Relaxed structures from a DFT study of Si at the coincidence interface of Ru(0001) with Ti(0001)

They can include metastable forms and reference structures, such as a clean host or a free molecule. Learned potentials proposed many of the starting structures, and made any amorphous part.

A periodic cell (Ru95SiTi52), relaxed in r2SCAN with the first 29 atoms held:
148
Lattice="10.8168 0 0 -5.4084 9.3676 0 -5.4084 3.1225 21.8611" pbc="T T T"
Ti -4.581 6.018 18.827
Ti 5.49 3.174 18.908
Ti -2.504 3.744 18.884
Ti 0.239 4.628 18.886
Ti 3.228 5.356 18.884
Ti -1.746 6.794 18.908
Ti 1.175 7.486 18.897
Ti -6.671 8.085 18.908
Ti -3.651 8.953 18.884
Ti -0.779 9.666 18.897
Ti -8.731 10.269 18.897
Ti -5.787 10.888 18.886
Ti -2.787 11.906 18.886
Ru 3.575 4.398 21.034
Ru -4.574 4.484 21.018
Ru -1.848 4.523 21.034
Ru -5.912 6.779 21.018
Ru -3.257 6.791 21.018
Ru -0.455 6.775 21.002
Ru 2.245 6.794 21.012
Ru -4.653 9.132 21.034
Ru -1.913 9.085 21.012
Ru 0.827 9.14 21.046
Ru -7.3 9.213 21.002
Ru -0.58 11.433 21.002
Ru -8.667 11.541 21.012
Ru 0.93 4.431 21.095
Ru -3.303 11.407 21.095
Ru -5.962 11.584 21.095
Ru -0.511 2.108 1.318
Ru 2.195 2.113 1.319
Ru 4.919 2.114 1.338
Ru 7.626 2.118 1.346
Ru 3.559 4.438 1.312
Ru -1.853 4.475 1.308
Ru 0.841 4.456 1.323
Ru 6.268 4.452 1.316
Ru -3.221 6.813 1.311
Ru -0.522 6.813 1.342
Ru 4.887 6.782 1.309
Ru -4.59 9.135 1.31
Ru 3.537 9.117 1.343
Ru -1.882 9.153 1.349
Ru 2.191 6.772 1.35
Ru 0.841 9.136 1.365
Ru 0.854 1.327 3.433
Ru 3.55 1.334 3.437
Ru 8.976 1.323 3.436
Ru -0.491 3.668 3.43
Ru 2.204 3.67 3.432
Ru 4.913 3.673 3.426
Ru 7.627 3.676 3.427
Ru -1.853 6.013 3.429
Ru 0.848 6.007 3.447
Ru 3.558 6.004 3.437
Ru 6.262 6.016 3.43
Ru -3.214 8.361 3.433
Ru 4.909 8.354 3.428
Ru 6.268 1.333 3.453
Ru 2.207 8.344 3.462
Ru -0.51 8.356 3.463
Ru -0.485 2.105 5.592
Ru 2.218 2.111 5.598
Ru 4.914 2.087 5.567
Ru 7.621 2.088 5.575
Ru 0.874 4.445 5.597
Ru 6.274 4.446 5.558
Ru -1.816 4.451 5.56
Ru 3.557 4.462 5.572
Ru -3.172 6.793 5.56
Ru -0.479 6.784 5.599
Ru 2.224 6.792 5.606
Ru 4.907 6.804 5.559
Ru -4.538 9.137 5.596
Ru -1.841 9.132 5.603
Ru 0.862 9.136 5.595
Ru 3.571 9.14 5.599
Ru 4.899 3.646 7.634
Ru -3.162 3.653 7.623
Ru -4.533 6.033 7.626
Ru -1.852 1.339 7.709
Ru 0.88 1.323 7.71
Ru 3.577 1.312 7.716
Ru 6.259 1.33 7.718
Ru -0.462 3.662 7.702
Ru 2.256 3.685 7.72
Ru -1.811 5.985 7.691
Ru 0.898 6.005 7.719
Ru 3.6 6.027 7.71
Ru -3.176 8.314 7.698
Ru -0.477 8.336 7.722
Ru -5.883 8.362 7.698
Ru 2.23 8.363 7.726
Si 6.249 4.426 9.458
Ru -1.812 4.349 9.846
Ru 0.86 9.14 9.848
Ru -0.451 2.081 9.859
Ru 2.212 2.124 9.86
Ru 4.861 2.121 9.91
Ru 7.538 2.154 9.899
Ru 0.902 4.417 9.892
Ru 3.67 4.527 9.932
Ru -3.141 6.63 9.862
Ru -0.435 6.731 9.862
Ru 2.291 6.835 9.884
Ru 5.036 6.853 9.867
Ru -1.829 9.065 9.889
Ru -4.462 9.151 9.865
Ru 3.607 9.178 9.88
Ti -4.292 4.387 11.916
Ti -2.154 2.204 12.003
Ti 0.648 2.91 12.035
Ti -1.413 5.238 11.995
Ti 1.454 5.79 11.981
Ti 4.255 6.465 12.037
Ti -3.534 7.399 12.01
Ti -0.551 8.03 11.986
Ti 2.328 8.679 11.989
Ti -5.614 9.365 11.999
Ti -2.592 10.198 11.985
Ti 0.376 10.813 12.027
Ti 3.577 3.566 12.057
Ti 2.371 2.443 14.339
Ti 5.327 3.184 14.274
Ti -2.631 3.881 14.264
Ti 0.288 4.59 14.312
Ti 3.174 5.315 14.331
Ti -4.679 6.016 14.252
Ti -1.764 6.791 14.298
Ti 1.141 7.482 14.27
Ti -6.763 8.204 14.295
Ti -3.848 8.969 14.313
Ti -0.945 9.656 14.296
Ti 1.987 10.347 14.316
Ti -5.93 11.071 14.332
Ti 0.78 2.912 16.633
Ti 3.744 3.635 16.585
Ti -4.192 4.342 16.561
Ti -1.348 5.094 16.568
Ti 1.584 5.781 16.604
Ti -6.305 6.494 16.564
Ti -3.392 7.262 16.559
Ti -0.469 7.96 16.61
Ti 2.448 8.651 16.613
Ti -5.479 9.352 16.587
Ti -2.556 10.126 16.608
Ti 0.366 10.852 16.61
Ti -7.528 11.567 16.598

A periodic cell (Ru95SiTi52), relaxed in r2SCAN with the first 29 atoms held:
148
Lattice="10.8168 0 0 -5.4084 9.3676 0 -5.4084 3.1225 21.8611" pbc="T T T"
Ti -4.581 6.018 18.827
Ti 5.49 3.174 18.908
Ti -2.504 3.744 18.884
Ti 0.239 4.628 18.886
Ti 3.228 5.356 18.884
Ti -1.746 6.794 18.908
Ti 1.175 7.486 18.897
Ti -6.671 8.085 18.908
Ti -3.651 8.953 18.884
Ti -0.779 9.666 18.897
Ti -8.731 10.269 18.897
Ti -5.787 10.888 18.886
Ti -2.787 11.906 18.886
Ru 3.575 4.398 21.034
Ru -4.574 4.484 21.018
Ru -1.848 4.523 21.034
Ru -5.912 6.779 21.018
Ru -3.257 6.791 21.018
Ru -0.455 6.775 21.002
Ru 2.245 6.794 21.012
Ru -4.653 9.132 21.034
Ru -1.913 9.085 21.012
Ru 0.827 9.14 21.046
Ru -7.3 9.213 21.002
Ru -0.58 11.433 21.002
Ru -8.667 11.541 21.012
Ru 0.93 4.431 21.095
Ru -3.303 11.407 21.095
Ru -5.962 11.584 21.095
Ru -0.522 2.103 1.332
Ru 2.184 2.107 1.322
Ru 4.907 2.109 1.342
Ru 7.615 2.116 1.347
Ru 3.547 4.43 1.312
Ru 6.257 4.446 1.308
Ru -1.866 4.468 1.312
Ru 0.829 4.451 1.322
Ru -3.234 6.805 1.312
Ru -0.535 6.808 1.34
Ru 2.18 6.765 1.349
Ru 4.876 6.775 1.309
Ru -4.602 9.127 1.311
Ru -1.894 9.147 1.349
Ru 3.526 9.112 1.342
Ru 0.828 9.132 1.363
Ru 0.832 1.316 3.436
Ru 3.534 1.328 3.436
Ru 8.952 1.318 3.44
Ru -0.519 3.66 3.435
Ru 2.184 3.66 3.44
Ru 4.893 3.666 3.434
Ru 7.602 3.666 3.441
Ru -1.877 6.002 3.427
Ru 0.827 5.997 3.438
Ru 3.539 5.99 3.44
Ru 6.241 6.001 3.441
Ru -3.235 8.345 3.431
Ru 4.89 8.338 3.435
Ru 6.246 1.327 3.452
Ru -0.53 8.345 3.456
Ru 2.187 8.334 3.452
Ru -0.516 2.09 5.602
Ru 2.186 2.093 5.583
Ru 4.88 2.082 5.592
Ru 7.588 2.093 5.587
Ru -1.865 4.426 5.585
Ru 0.84 4.434 5.583
Ru 3.525 4.43 5.59
Ru 6.244 4.423 5.574
Ru -3.205 6.771 5.575
Ru -0.508 6.771 5.594
Ru 2.186 6.784 5.596
Ru 4.891 6.785 5.576
Ru -4.569 9.116 5.578
Ru -1.868 9.118 5.596
Ru 0.836 9.12 5.589
Ru 3.54 9.125 5.58
Ru -1.887 1.328 7.714
Ru 0.838 1.292 7.712
Ru 3.521 1.289 7.707
Ru 6.221 1.308 7.704
Ru -3.233 3.639 7.7
Ru -0.503 3.646 7.701
Ru 2.188 3.648 7.717
Ru 4.869 3.637 7.675
Ru -4.561 5.984 7.659
Ru -1.842 5.962 7.686
Ru 0.861 6.002 7.697
Ru 3.547 6.005 7.679
Ru -5.918 8.349 7.68
Ru -3.198 8.305 7.675
Ru -0.508 8.318 7.724
Ru 2.208 8.354 7.705
Si -0.488 2.031 9.733
Ru 6.166 4.424 9.773
Ru 3.502 4.48 9.848
Ru -3.17 6.628 9.842
Ru 4.977 6.811 9.77
Ru 0.841 9.115 9.833
Ru 2.142 2.091 9.907
Ru 4.801 2.086 9.88
Ru 7.491 2.092 9.915
Ru -1.854 4.295 9.906
Ru 0.855 4.452 9.89
Ru -0.478 6.714 9.863
Ru 2.25 6.83 9.886
Ru -4.47 9.027 9.852
Ru -1.858 9.053 9.877
Ru 3.609 9.172 9.91
Ti -5.49 9.524 11.931
Ti -2.071 2.225 11.973
Ti 0.777 3.035 11.969
Ti 3.8 3.635 12.019
Ti -4.037 4.412 12.01
Ti -1.296 5.278 12.002
Ti 1.561 5.844 12.003
Ti 4.413 6.513 11.996
Ti -3.396 7.469 12.017
Ti -0.451 8.08 11.973
Ti 2.402 8.726 11.989
Ti -2.49 10.252 11.986
Ti 0.451 10.874 12.015
Ti 2.455 2.502 14.309
Ti 5.396 3.205 14.289
Ti -2.485 3.896 14.307
Ti 0.375 4.647 14.322
Ti 3.271 5.364 14.305
Ti -4.594 6.079 14.268
Ti -1.696 6.825 14.283
Ti 1.219 7.533 14.278
Ti -6.663 8.265 14.261
Ti -3.778 9.005 14.305
Ti -0.864 9.697 14.279
Ti 2.07 10.413 14.302
Ti -5.833 11.127 14.317
Ti 0.819 2.929 16.62
Ti 3.775 3.664 16.575
Ti -4.148 4.359 16.564
Ti -1.3 5.127 16.578
Ti 1.637 5.801 16.606
Ti -6.269 6.524 16.553
Ti -3.345 7.283 16.565
Ti -0.438 7.978 16.608
Ti 2.495 8.674 16.606
Ti -5.443 9.371 16.574
Ti -2.517 10.158 16.599
Ti 0.409 10.861 16.61
Ti -7.48 11.577 16.599

A periodic cell (Ru95SiTi52), relaxed in r2SCAN with the first 29 atoms held:
148
Lattice="10.8168 0 0 -5.4084 9.3676 0 -5.4084 3.1225 21.8611" pbc="T T T"
Ti -4.581 6.018 18.827
Ti 5.49 3.174 18.908
Ti -2.504 3.744 18.884
Ti 0.239 4.628 18.886
Ti 3.228 5.356 18.884
Ti -1.746 6.794 18.908
Ti 1.175 7.486 18.897
Ti -6.671 8.085 18.908
Ti -3.651 8.953 18.884
Ti -0.779 9.666 18.897
Ti -8.731 10.269 18.897
Ti -5.787 10.888 18.886
Ti -2.787 11.906 18.886
Ru 3.575 4.398 21.034
Ru -4.574 4.484 21.018
Ru -1.848 4.523 21.034
Ru -5.912 6.779 21.018
Ru -3.257 6.791 21.018
Ru -0.455 6.775 21.002
Ru 2.245 6.794 21.012
Ru -4.653 9.132 21.034
Ru -1.913 9.085 21.012
Ru 0.827 9.14 21.046
Ru -7.3 9.213 21.002
Ru -0.58 11.433 21.002
Ru -8.667 11.541 21.012
Ru 0.93 4.431 21.095
Ru -3.303 11.407 21.095
Ru -5.962 11.584 21.095
Ru -0.525 2.112 1.321
Ru 2.182 2.115 1.322
Ru 4.905 2.118 1.341
Ru 7.611 2.124 1.347
Ru 3.545 4.438 1.312
Ru -1.868 4.478 1.311
Ru 0.826 4.459 1.322
Ru 6.254 4.456 1.307
Ru -3.237 6.815 1.307
Ru -0.538 6.815 1.341
Ru 2.177 6.774 1.347
Ru 4.874 6.783 1.308
Ru -4.604 9.139 1.312
Ru 3.524 9.121 1.341
Ru -1.896 9.156 1.347
Ru 0.827 9.141 1.371
Ru 0.827 1.335 3.438
Ru 3.528 1.343 3.444
Ru 8.95 1.333 3.444
Ru -0.523 3.675 3.437
Ru 2.18 3.675 3.437
Ru 4.886 3.683 3.428
Ru 7.6 3.683 3.43
Ru -1.883 6.016 3.428
Ru 0.822 6.01 3.444
Ru 3.532 6.005 3.431
Ru 6.236 6.018 3.434
Ru -3.24 8.366 3.431
Ru 4.888 8.356 3.428
Ru 6.242 1.343 3.456
Ru -0.534 8.361 3.455
Ru 2.184 8.351 3.455
Ru -0.526 2.115 5.6
Ru 2.183 2.112 5.599
Ru 4.87 2.114 5.584
Ru 7.591 2.111 5.588
Ru -1.873 4.445 5.588
Ru 6.234 4.449 5.567
Ru 0.831 4.46 5.599
Ru 3.522 4.46 5.588
Ru -3.217 6.8 5.568
Ru -0.514 6.786 5.583
Ru 2.179 6.8 5.589
Ru 4.881 6.806 5.567
Ru -4.571 9.147 5.588
Ru -1.873 9.144 5.588
Ru 0.829 9.14 5.596
Ru 3.54 9.154 5.583
Ru -1.89 1.345 7.719
Ru 0.831 1.328 7.709
Ru 3.53 1.315 7.719
Ru 6.212 1.333 7.696
Ru -3.247 3.664 7.685
Ru -0.528 3.678 7.708
Ru 2.186 3.68 7.708
Ru 4.863 3.679 7.67
Ru -4.578 6.017 7.659
Ru -1.866 5.997 7.67
Ru 0.847 6.025 7.718
Ru 3.533 6.041 7.685
Ru -3.206 8.348 7.685
Ru -0.509 8.338 7.697
Ru -5.917 8.379 7.669
Ru 2.194 8.383 7.697
Si 0.829 9.142 9.728
Ru 6.147 4.477 9.786
Ru -3.197 6.71 9.786
Ru 4.951 6.866 9.784
Ru -0.506 2.125 9.863
Ru 2.166 2.123 9.864
Ru 7.52 2.105 9.901
Ru 4.789 2.167 9.878
Ru -1.911 4.379 9.869
Ru 0.831 4.438 9.864
Ru 3.486 4.527 9.87
Ru -0.518 6.689 9.881
Ru 2.209 6.866 9.9
Ru -4.494 9.144 9.869
Ru -1.83 9.085 9.902
Ru 3.63 9.198 9.881
Ti -0.408 8.02 11.939
Ti 2.418 8.636 11.938
Ti 0.475 10.775 11.938
Ti -1.995 2.129 11.992
Ti 3.842 3.561 12.027
Ti -3.997 4.266 11.998
Ti -1.248 5.174 12.025
Ti 1.574 5.732 11.991
Ti 4.425 6.401 11.994
Ti -3.349 7.404 11.996
Ti -5.509 9.335 12.027
Ti -2.5 10.205 11.993
Ti 0.831 2.902 12.062
Ti 2.498 2.442 14.334
Ti 5.423 3.123 14.285
Ti -2.465 3.832 14.309
Ti 0.39 4.575 14.335
Ti 3.286 5.285 14.307
Ti -4.581 6.021 14.25
Ti -1.667 6.763 14.283
Ti 1.237 7.458 14.269
Ti -6.68 8.171 14.284
Ti -3.742 8.944 14.309
Ti -0.834 9.633 14.269
Ti 2.086 10.339 14.269
Ti -5.81 11.049 14.335
Ti 0.828 2.898 16.636
Ti 3.79 3.631 16.585
Ti -4.141 4.333 16.558
Ti -1.289 5.096 16.585
Ti 1.65 5.774 16.601
Ti -6.257 6.482 16.558
Ti -3.339 7.242 16.558
Ti -0.43 7.946 16.602
Ti 2.493 8.65 16.601
Ti -5.426 9.332 16.585
Ti -2.499 10.119 16.601
Ti 0.422 10.828 16.602
Ti -7.48 11.537 16.602

A periodic cell (Ru96SiTi52), relaxed in r2SCAN with the first 29 atoms held:
149
Lattice="10.8168 0 0 -5.4084 9.3676 0 -5.4084 3.1225 21.8611" pbc="T T T"
Ti -4.581 6.018 18.827
Ti 5.49 3.174 18.908
Ti -2.504 3.744 18.884
Ti 0.239 4.628 18.886
Ti 3.228 5.356 18.884
Ti -1.746 6.794 18.908
Ti 1.175 7.486 18.897
Ti -6.671 8.085 18.908
Ti -3.651 8.953 18.884
Ti -0.779 9.666 18.897
Ti -8.731 10.269 18.897
Ti -5.787 10.888 18.886
Ti -2.787 11.906 18.886
Ru 3.575 4.398 21.034
Ru -4.574 4.484 21.018
Ru -1.848 4.523 21.034
Ru -5.912 6.779 21.018
Ru -3.257 6.791 21.018
Ru -0.455 6.775 21.002
Ru 2.245 6.794 21.012
Ru -4.653 9.132 21.034
Ru -1.913 9.085 21.012
Ru 0.827 9.14 21.046
Ru -7.3 9.213 21.002
Ru -0.58 11.433 21.002
Ru -8.667 11.541 21.012
Ru 0.93 4.431 21.095
Ru -3.303 11.407 21.095
Ru -5.962 11.584 21.095
Ru -0.541 2.115 1.318
Ru 2.168 2.117 1.321
Ru 4.89 2.119 1.338
Ru 7.598 2.128 1.346
Ru 3.53 4.44 1.311
Ru -1.883 4.48 1.313
Ru 0.81 4.462 1.317
Ru 6.238 4.458 1.309
Ru -3.252 6.818 1.302
Ru -0.551 6.818 1.338
Ru 2.159 6.775 1.345
Ru 4.859 6.786 1.303
Ru -4.618 9.141 1.318
Ru 3.509 9.125 1.34
Ru -1.91 9.16 1.344
Ru 0.815 9.145 1.36
Ru 0.799 1.342 3.425
Ru 3.503 1.349 3.44
Ru 8.92 1.34 3.443
Ru -0.553 3.686 3.429
Ru 2.153 3.68 3.43
Ru 4.86 3.682 3.431
Ru 7.57 3.69 3.435
Ru -1.909 6.024 3.422
Ru 0.793 6.015 3.437
Ru 3.505 6.005 3.427
Ru 6.207 6.022 3.43
Ru -3.265 8.369 3.429
Ru -0.557 8.369 3.443
Ru 2.156 8.355 3.446
Ru 4.858 8.358 3.422
Ru 6.216 1.349 3.456
Ru -3.263 6.8 5.546
Ru 4.84 6.8 5.55
Ru -0.57 2.133 5.575
Ru 2.141 2.116 5.585
Ru 4.834 2.113 5.59
Ru 7.553 2.119 5.592
Ru -1.914 4.464 5.588
Ru 0.789 4.461 5.588
Ru 3.479 4.453 5.584
Ru 6.187 4.455 5.571
Ru -0.553 6.803 5.583
Ru 2.14 6.81 5.589
Ru 0.796 9.149 5.582
Ru -4.618 9.157 5.574
Ru -1.895 9.157 5.569
Ru 3.49 9.166 5.57
Ru -4.637 6.013 7.642
Ru -5.983 8.382 7.638
Ru -3.251 8.372 7.647
Ru 0.756 1.349 7.69
Ru 3.469 1.324 7.719
Ru -1.931 1.372 7.737
Ru 6.178 1.351 7.715
Ru -3.296 3.685 7.694
Ru -0.593 3.7 7.704
Ru 2.127 3.66 7.708
Ru 4.807 3.67 7.689
Ru -1.918 6.03 7.672
Ru 0.796 6.038 7.711
Ru 3.469 6.022 7.669
Ru -0.552 8.352 7.695
Ru 2.16 8.377 7.697
Si -4.536 9.13 9.628
Ru -3.318 6.794 9.737
Ru 4.843 6.81 9.73
Ru 0.763 4.464 9.81
Ru 6.065 4.496 9.796
Ru 0.817 9.164 9.82
Ru 2.062 2.037 9.941
Ru 4.768 2.107 9.876
Ru 7.479 2.143 9.877
Ru -0.616 2.249 9.91
Ru -2.016 4.511 9.883
Ru 3.396 4.499 9.897
Ru -0.573 6.735 9.893
Ru 2.18 6.865 9.898
Ru -1.847 9.061 9.857
Ru 3.602 9.233 9.88
Ru -4.542 7.804 11.919
Ti 2.53 8.649 11.938
Ti -2.417 10.01 11.947
Ti 3.964 3.432 12.042
Ti -3.96 4.208 11.975
Ti -0.921 4.624 12.013
Ti 1.595 5.783 12.011
Ti 4.32 6.219 11.973
Ti -0.156 8.008 11.971
Ti -5.503 9.865 11.961
Ti 0.502 10.761 12.038
Ti -2.102 2.135 12.052
Ti 1.205 2.994 12.081
Ti -2.513 6.748 12.059
Ti -4.526 6.008 14.208
Ti -6.543 8.193 14.241
Ti -3.646 8.829 14.212
Ti 2.643 2.274 14.343
Ti 5.561 3.134 14.307
Ti -2.461 3.93 14.324
Ti 3.355 5.194 14.328
Ti 1.452 7.498 14.315
Ti -0.762 9.571 14.3
Ti 2.19 10.282 14.302
Ti 0.541 4.53 14.398
Ti -1.385 6.674 14.438
Ti -5.72 11.169 14.392
Ti -6.212 6.483 16.531
Ti -3.308 7.206 16.51
Ti -5.345 9.301 16.539
Ti 3.836 3.597 16.584
Ti -4.106 4.355 16.579
Ti -1.214 5.026 16.62
Ti 1.693 5.781 16.612
Ti -0.337 7.952 16.629
Ti 2.595 8.648 16.62
Ti -2.469 10.046 16.599
Ti 0.461 10.813 16.61
Ti -7.455 11.55 16.601
Ti 0.931 2.894 16.657

A periodic cell (Ru95SiTi52), relaxed in r2SCAN with the first 29 atoms held:
148
Lattice="10.8168 0 0 -5.4084 9.3676 0 -5.4084 3.1225 21.8611" pbc="T T T"
Ti -4.581 6.018 18.827
Ti 5.49 3.174 18.908
Ti -2.504 3.744 18.884
Ti 0.239 4.628 18.886
Ti 3.228 5.356 18.884
Ti -1.746 6.794 18.908
Ti 1.175 7.486 18.897
Ti -6.671 8.085 18.908
Ti -3.651 8.953 18.884
Ti -0.779 9.666 18.897
Ti -8.731 10.269 18.897
Ti -5.787 10.888 18.886
Ti -2.787 11.906 18.886
Ru 3.575 4.398 21.034
Ru -4.574 4.484 21.018
Ru -1.848 4.523 21.034
Ru -5.912 6.779 21.018
Ru -3.257 6.791 21.018
Ru -0.455 6.775 21.002
Ru 2.245 6.794 21.012
Ru -4.653 9.132 21.034
Ru -1.913 9.085 21.012
Ru 0.827 9.14 21.046
Ru -7.3 9.213 21.002
Ru -0.58 11.433 21.002
Ru -8.667 11.541 21.012
Ru 0.93 4.431 21.095
Ru -3.303 11.407 21.095
Ru -5.962 11.584 21.095
Ru -0.523 2.11 1.319
Ru 2.187 2.114 1.321
Ru 4.907 2.115 1.343
Ru 7.615 2.121 1.348
Ru 3.549 4.437 1.312
Ru -1.866 4.474 1.312
Ru 0.829 4.457 1.32
Ru 6.257 4.453 1.309
Ru -3.235 6.812 1.309
Ru -0.533 6.813 1.341
Ru 2.179 6.771 1.348
Ru 4.878 6.781 1.311
Ru -4.599 9.135 1.321
Ru 3.526 9.119 1.342
Ru -1.893 9.154 1.348
Ru 0.83 9.139 1.364
Ru 0.831 1.33 3.431
Ru 3.534 1.338 3.443
Ru 8.953 1.33 3.442
Ru -0.52 3.673 3.431
Ru 2.188 3.673 3.433
Ru 4.893 3.676 3.436
Ru 7.602 3.679 3.437
Ru -1.874 6.012 3.427
Ru 0.829 6.006 3.439
Ru 3.539 6 3.434
Ru 6.242 6.013 3.439
Ru -3.233 8.357 3.436
Ru 4.89 8.351 3.427
Ru 6.247 1.338 3.461
Ru 2.185 8.347 3.455
Ru -0.527 8.358 3.455
Ru -0.519 2.108 5.58
Ru 2.193 2.108 5.583
Ru 4.876 2.099 5.599
Ru 7.597 2.104 5.6
Ru -1.862 4.441 5.589
Ru 0.841 4.449 5.592
Ru 6.238 4.449 5.574
Ru 3.531 4.453 5.59
Ru -3.21 6.78 5.561
Ru -0.502 6.79 5.591
Ru 2.192 6.795 5.599
Ru 4.896 6.799 5.564
Ru -4.567 9.14 5.59
Ru -1.86 9.138 5.58
Ru 0.833 9.132 5.592
Ru 3.533 9.152 5.579
Ru -1.884 1.339 7.725
Ru 0.835 1.327 7.688
Ru 3.521 1.303 7.724
Ru 6.225 1.326 7.716
Ru -3.244 3.673 7.685
Ru -0.509 3.661 7.693
Ru 2.188 3.664 7.706
Ru 4.87 3.661 7.679
Ru -4.563 6.012 7.677
Ru -1.835 5.993 7.672
Ru 0.871 6.01 7.715
Ru 3.571 6.037 7.688
Ru -3.2 8.318 7.686
Ru -0.515 8.341 7.72
Ru -5.936 8.382 7.654
Ru 2.198 8.366 7.71
Si -4.392 9.139 9.659
Ru -1.872 4.35 9.85
Ru 3.502 4.505 9.847
Ru 6.132 4.482 9.795
Ru -3.127 6.618 9.827
Ru 0.846 9.127 9.848
Ru -0.505 2.111 9.866
Ru 2.16 2.124 9.922
Ru 4.817 2.11 9.876
Ru 7.521 2.138 9.876
Ru 0.824 4.41 9.881
Ru -0.456 6.731 9.862
Ru 2.272 6.845 9.874
Ru 5.068 6.973 9.855
Ru -1.843 9.069 9.911
Ru 3.569 9.205 9.914
Ti -2.032 2.139 11.986
Ti 3.817 3.584 12.01
Ti -4.008 4.324 12.004
Ti -1.281 5.226 11.993
Ti 1.565 5.767 11.963
Ti 4.417 6.43 11.994
Ti -3.431 7.418 11.964
Ti -0.459 8.023 11.994
Ti 2.4 8.637 12.008
Ti -5.578 9.373 11.97
Ti -2.5 10.209 11.985
Ti 0.458 10.816 11.992
Ti 0.788 2.94 12.076
Ti 2.492 2.463 14.335
Ti 5.397 3.162 14.287
Ti -2.469 3.84 14.306
Ti 0.366 4.621 14.33
Ti 3.253 5.305 14.3
Ti -4.595 6.033 14.264
Ti -1.729 6.779 14.279
Ti 1.207 7.461 14.28
Ti -6.67 8.195 14.274
Ti -3.792 8.962 14.269
Ti -0.859 9.649 14.284
Ti 2.06 10.362 14.287
Ti -5.831 11.043 14.324
Ti 0.812 2.911 16.628
Ti 3.78 3.643 16.582
Ti -4.144 4.336 16.558
Ti -1.304 5.109 16.577
Ti 1.643 5.776 16.605
Ti -6.274 6.487 16.557
Ti -3.355 7.267 16.554
Ti -0.44 7.949 16.608
Ti 2.485 8.658 16.609
Ti -5.43 9.34 16.592
Ti -2.524 10.12 16.594
Ti 0.405 10.839 16.607
Ti -7.487 11.545 16.604

A periodic cell (Ru95SiTi52), relaxed in r2SCAN with the first 29 atoms held:
148
Lattice="10.8168 0 0 -5.4084 9.3676 0 -5.4084 3.1225 21.8611" pbc="T T T"
Ti -4.581 6.018 18.827
Ti 5.49 3.174 18.908
Ti -2.504 3.744 18.884
Ti 0.239 4.628 18.886
Ti 3.228 5.356 18.884
Ti -1.746 6.794 18.908
Ti 1.175 7.486 18.897
Ti -6.671 8.085 18.908
Ti -3.651 8.953 18.884
Ti -0.779 9.666 18.897
Ti -8.731 10.269 18.897
Ti -5.787 10.888 18.886
Ti -2.787 11.906 18.886
Ru 3.575 4.398 21.034
Ru -4.574 4.484 21.018
Ru -1.848 4.523 21.034
Ru -5.912 6.779 21.018
Ru -3.257 6.791 21.018
Ru -0.455 6.775 21.002
Ru 2.245 6.794 21.012
Ru -4.653 9.132 21.034
Ru -1.913 9.085 21.012
Ru 0.827 9.14 21.046
Ru -7.3 9.213 21.002
Ru -0.58 11.433 21.002
Ru -8.667 11.541 21.012
Ru 0.93 4.431 21.095
Ru -3.303 11.407 21.095
Ru -5.962 11.584 21.095
Ru -0.526 2.12 1.321
Ru 2.182 2.122 1.321
Ru 4.905 2.126 1.341
Ru 7.61 2.132 1.349
Ru 3.546 4.447 1.313
Ru -1.869 4.486 1.31
Ru 0.826 4.465 1.321
Ru 6.252 4.463 1.311
Ru -3.238 6.823 1.307
Ru -0.538 6.823 1.339
Ru 2.177 6.78 1.347
Ru 4.874 6.791 1.308
Ru -4.603 9.145 1.312
Ru 3.523 9.13 1.35
Ru -1.897 9.164 1.348
Ru 0.827 9.15 1.362
Ru 0.828 1.349 3.439
Ru 8.948 1.347 3.439
Ru 3.529 1.357 3.44
Ru -0.523 3.69 3.43
Ru 2.181 3.689 3.439
Ru 4.887 3.693 3.436
Ru 7.593 3.699 3.433
Ru -1.883 6.032 3.428
Ru 0.821 6.021 3.437
Ru 3.533 6.019 3.437
Ru 6.234 6.03 3.436
Ru -3.238 8.377 3.433
Ru -0.536 8.374 3.449
Ru 4.885 8.368 3.43
Ru 6.239 1.355 3.458
Ru 2.181 8.361 3.453
Ru -0.519 2.137 5.58
Ru 2.178 2.135 5.599
Ru 4.879 2.126 5.599
Ru 7.577 2.135 5.587
Ru -1.875 4.465 5.583
Ru 0.828 4.473 5.592
Ru 3.526 4.484 5.599
Ru 6.229 4.473 5.58
Ru -3.225 6.814 5.567
Ru -0.513 6.813 5.592
Ru 2.181 6.812 5.589
Ru 4.877 6.826 5.568
Ru -4.57 9.172 5.576
Ru -1.868 9.159 5.593
Ru 0.824 9.165 5.58
Ru 3.529 9.169 5.595
Ru 3.529 1.335 7.714
Ru -1.893 1.377 7.693
Ru 0.827 1.362 7.709
Ru 6.222 1.357 7.725
Ru -3.253 3.695 7.685
Ru -0.53 3.696 7.7
Ru 2.182 3.708 7.708
Ru 4.867 3.696 7.692
Ru -1.861 6.022 7.672
Ru 0.847 6.039 7.706
Ru -4.598 6.052 7.672
Ru 3.542 6.073 7.701
Ru -5.921 8.419 7.67
Ru -3.209 8.37 7.67
Ru -0.514 8.365 7.702
Ru 2.183 8.392 7.687
Si 3.58 9.295 9.706
Ru -1.915 4.421 9.842
Ru 6.121 4.541 9.825
Ru -3.204 6.753 9.753
Ru 0.827 9.164 9.845
Ru 4.83 2.14 9.884
Ru -0.485 2.166 9.892
Ru 2.166 2.167 9.864
Ru 7.49 2.186 9.912
Ru 0.821 4.449 9.874
Ru 3.49 4.553 9.86
Ru -0.499 6.763 9.87
Ru 2.227 6.883 9.917
Ru 4.924 6.96 9.854
Ru -1.845 9.088 9.891
Ru -4.446 9.193 9.855
Ti -5.544 9.249 11.943
Ti -1.982 2.068 11.96
Ti 3.843 3.512 12.004
Ti -3.978 4.192 12.016
Ti -1.225 5.093 12.007
Ti 1.589 5.688 11.981
Ti 4.483 6.282 12.032
Ti -3.383 7.313 11.994
Ti -0.414 7.966 11.996
Ti 2.454 8.529 11.954
Ti -2.498 10.146 12.002
Ti 0.469 10.74 11.998
Ti 0.858 2.828 12.069
Ti 2.1 10.271 14.25
Ti 2.527 2.393 14.338
Ti 5.417 3.099 14.29
Ti -2.451 3.76 14.303
Ti 0.389 4.533 14.332
Ti 3.277 5.22 14.321
Ti -4.565 5.96 14.269
Ti -1.678 6.693 14.276
Ti 1.251 7.405 14.288
Ti -6.659 8.115 14.27
Ti -3.75 8.894 14.294
Ti -0.841 9.577 14.296
Ti -5.8 10.973 14.311
Ti 0.827 2.871 16.627
Ti 3.795 3.602 16.591
Ti -4.133 4.302 16.563
Ti -1.291 5.07 16.582
Ti 1.649 5.741 16.604
Ti -6.265 6.455 16.561
Ti -3.333 7.227 16.56
Ti -0.431 7.911 16.607
Ti 2.499 8.628 16.604
Ti -5.42 9.299 16.576
Ti -2.509 10.091 16.605
Ti 0.431 10.802 16.603
Ti -7.476 11.504 16.596
